HSE06 + SOC predicts that free holes in rhombohedral CaSc2TiO6 in R3 has a Seebeck coefficient at 300 K (doping 1e+18 per cm³) of 731 μV/K, a Seebeck coefficient at 300 K (doping 1e+19 per cm³) of 533 μV/K, a Seebeck coefficient at 300 K (doping 1e+20 per cm³) of 337 μV/K and a Seebeck coefficient at 300 K (doping 1e+21 per cm³) of 156 μV/K.
HSE06 + SOC predicts that free holes in monoclinic ordered Mg0.5Cd0.5Se in Cm has a Seebeck coefficient at 300 K (doping 1e+18 per cm³) of 528 μV/K, a Seebeck coefficient at 300 K (doping 1e+19 per cm³) of 335 μV/K, a Seebeck coefficient at 300 K (doping 1e+20 per cm³) of 168 μV/K and a Seebeck coefficient at 300 K (doping 1e+21 per cm³) of 50 μV/K.